HSEsol predicts that Gd5 Si3 (space group P63/mcm) has a μ_spin(Gd) of 7.30 μB.
AM05 predicts that GdAg2 (space group I4/mmm) has a μ_spin(Gd) of 6.98 μB.
GGA-PBE predicts that Cd1 Cs1 Gd1 Se3 (space group Cmcm) has a μ_spin(Gd) of 6.88 μB.
r2SCAN0 gives gadolinium copper oxide (space group I4/mmm) a μ_spin(Gd) of 6.89 μB and a μ_spin(Cu) of 0.71 μB.
r2SCAN0 predicts that GdCd4O(BO3)3 (space group Cm) has a μ_spin(Gd) of 6.88 μB.
vdW-DF-cx predicts that Gd1 Rh2 (space group Fd-3m) has a μ_spin(Gd) of 6.97 μB.
B3LYP predicts that GdPt2 (space group Fd-3m) has a μ_spin(Gd) of 7.08 μB.
vdW-DF2 predicts that huntite-type gadolinium ferroborate has a μ_spin(Gd) of 6.82 μB and a μ_spin(Fe) of 3.78 μB.